amorphous phase of In-Ga-Zn-O with 1:3:2 cation stoichiometry, H atom (neighbours Zn at 1.85 Å (which has 4 O); nearest O at 2.33 and 2.50 Å) with the most spin in its sphere at interstitial H (charge 0; as H on metal; nearest metals Zn at 1.9 Å, Zn at 2.5 Å, Ga at 2.5 Å, Zn at 2.7 Å and Ga at 3.0 Å) by HSE06 on r²SCAN geometries (remark: a learned potential made the glass; the structure isn't a minimum in HSE06; this form is never the stable one in HSE06) -> net s spin on the atom (in its PAW sphere) 0.300 electrons
2H-WSe$_2$, W-site La (La$_{W}$) by DD-RSH-CAM (remark: a charge may not be stable; this method missed its lab check) -> lowest stable charge -3 e
alpha-Al$_2$O$_3$ (space group R$\bar{3}$c), Al-site Hg (Hg$_{Al}$), most stable configuration of each charge state by HSE (remark: the supercell may bias an open shell's anisotropy; not checked against measurements) -> transition level above the valence band top at a hydrostatic volume change of -1.5% (+1/0) 1.618 eV, transition level above the valence band top at a hydrostatic volume change of +1.5% (+1/0) 1.575 eV, transition level above the valence band top at -2% biaxial strain in the (001) plane (+1/0) 1.630 eV, transition level above the valence band top at +2% biaxial strain in the (001) plane (+1/0) 1.363 eV, transition level above the valence band top at -1% strain under uniaxial stress along [100] in the most favourable orientation (+1/0) 1.571 eV, transition level above the valence band top at +1% strain under uniaxial stress along [100] in the most favourable orientation (+1/0) 1.522 eV
β-Ga2O3 (space group C2/m), Cr on Ga's site, on the Ga site with 6 O neighbours at a mean 2.00 Å, net spin 2 μB at charge +1 and 3 μB at charge 0 by DD-r²SCAN (remark: such barriers missed their lab check, and real ones can be far lower) -> classical capture barrier from the configuration-coordinate curves (electron capture at charge +1) 1.88 eV, Marcus capture barrier (electron capture at charge +1) 2.28 eV
R3m InGaZnO$_4$ with Sb substituted for 6.25% of the Zn atoms (7.7×10²⁰ cm⁻³), non-SOC calculation, crystal with distinct Ga and Zn layers, ordered array of charge-neutral dopants, local symmetry C$_s$, undoped lattice constants from r2SCAN by LAK on r²SCAN geometries (remark: the same calculation in HSE06 missed its lab check) -> optical effective mass along c (undoped host with as many electrons in rigid bands) 0.400 m_e, optical effective mass perpendicular to c (undoped host with as many electrons in rigid bands) 0.391 m_e
amorphous HfO2 with 6.7 F per nm², reaction Hf* + F* + H(Me2amd)(g) → Hf(Me2amd)* + HF(g) (Me2amd = N,N'-dimethylacetamidinate) at a top Hf atom (originally bonded to 5 F and 1 O), 1.19 nm² cell by ωB97M-V//r²SCAN+rVV10 (remark: not checked against measurements; one patch of a glass that a learned potential made; the surface is metastable, as it has a lower form) -> reaction energy of the ligand's uptake -0.06 eV
gaseous YCl3(py), py: pyridine by PBE0-D3(BJ) -> shortest Y-Cl distance (centre to ligand) 2.455 Å, longest Y-Cl distance (centre to ligand) 2.469 Å, Y-N distance (centre to ligand) 2.395 Å, intrinsic atomic orbital charge on the central Y 1.20 e, Bader charge on the central Y 2.14 e
NBN* dissociation to BN* + N* at the (111) surface of iridium by harmonic transition-state theory on optB88-vdW//rev-vdW-DF2 (remark: the same calculation in rev-vdW-DF2 missed its lab check on barriers) -> log10 of the forward rate constant in s⁻¹ (200 °C) 2.6, log10 of the forward rate constant in s⁻¹ (300 °C) 4.4, log10 of the forward rate constant in s⁻¹ (400 °C) 5.7, log10 of the backward rate constant in s⁻¹ (300 °C, per site at unit coverages) 1.2
isolated Sr⁰–Pd⁰ atom pair, most stable electronic state found, E = 0 for the dissociated atoms by scalar-relativistic LDA (remark: not checked against measurements) -> interaction energy (0.3 Å apart) 10425.1 eV, interaction energy (0.35 Å apart) 7078.9 eV, interaction energy (0.4 Å apart) 5021.4 eV, interaction energy (0.45 Å apart) 3526.7 eV, interaction energy (0.5 Å apart) 2540.1 eV, interaction energy (0.6 Å apart) 1431.3 eV
elementary step MoO$_2$Cl$_2$* + SiH$_3$* → MoO$_2$Cl* + SiH$_3$Cl* on Si-terminated Mo$_3$Si(110) by rev-vdW-DF2 (remark: this method missed its lab check) -> activation barrier from the separately adsorbed reactants 0.90 eV
AlN (wurtzite), In content 4.17% and Y content 4.17% of cation sites, zero stress, one Al$_{44}$In$_2$Y$_2$N$_{48}$ special quasirandom structure (SQS) by DFT-LDA (remark: the same calculation in r2SCAN+rVV10 missed its lab check) -> optical permittivity perpendicular to c 4.72, optical permittivity along c 4.91
otherwise clean Si$_{0.5}$Ge$_{0.5}$(001)-(2×1) strained to the Si lattice constant (−2.0%), reaction H* + H* → H2(g) (recombinative desorption) at neighbouring atoms of two dimers in one row (Si-H and Si-H), surface supercell of 2.36 nm² by HSE06-D3(BJ)//r²SCAN+rVV10 (remark: not checked against measurements; includes a rearrangement after desorption; its electronic state is in doubt; one random arrangement of the alloy) -> desorption energy of the gaseous product -0.09 eV
InGaZnO$_4$ (amorphous, quench rate = 270 K/ps), In atom (neighbours O at 2.03, 2.05, 2.21, 2.25 and 2.31 Å; nearest metal Ga at 2.88 Å; 2.4 Å from the defect) at an O vacancy (charge +2; the missing O was bonded to 2 In and 2 Zn; nearest metals In at 2.2 Å, In at 2.4 Å, Zn at 2.7 Å, Zn at 2.9 Å and Zn at 3.1 Å) by LAK on r²SCAN geometries (remark: such values missed their lab check, which had only other elements; a learned potential made the glass; the sign means little, as η is near 1) -> quadrupole coupling C_Q of ¹¹⁵In -296 MHz, field-gradient asymmetry η 0.91
Si(100)-(2×1), with one H on each dimer atom, band of the bend of CH bonded to two C and Ru (mixed with the C-C stretch of CH bonded to two C and Ru; the 4th highest in wavenumber of 6 such; 2 modes per cell) at the reacting site after the step Si-H* + RuCp2 → Si-Ru(C5H5)* + CpH, 1.2 nm² cell by r²SCAN+rVV10 (remark: not checked against measurements; this method's intensities are noisy on Si and Ge, and weak ones by twofold or more; the product may have lower forms) -> infrared intensity (per cell, field normal to the surface) 2.5 km/mol
N dangling bond bonded to two Ga and one Al, close to the interface of Si$_3$N$_4$ on polar Al$_{0.25}$Ga$_{0.75}$N faces, 1.0 Å into the Al0.25Ga0.75N from interface 2, the N face, (000-1), of Al0.25Ga0.75N against Si3N4, total charge 0, reaction: N• + H2 → N-H + H by LC-ωPBE (remark: one path at one site in one model; the dangling bond's spin starts on another atom; the bonds that change differ from those named; the released atom ends up bonded, not free; an end point may not be fully relaxed; more than one step, with one saddle converged; the path dips below its start; not checked against measurements) -> forward barrier 0.17 eV
polar o-HfO$_2$ co-doped on the cation sublattice with Ca (6.25%) and Mo (6.25%), zero stress, one Hf$_{28}$Ca$_2$Mo$_2$O$_{64}$ special quasirandom structure (SQS) by r²SCAN+rVV10 (remark: not checked against measurements) -> lattice constant a 5.237 Å, lattice constant b 5.027 Å, lattice constant c 5.056 Å